Simulation summary

tungsten(VI) sulfide (space group P-421m, No. 113) by HSE06 → calculated band gap 1.39 eV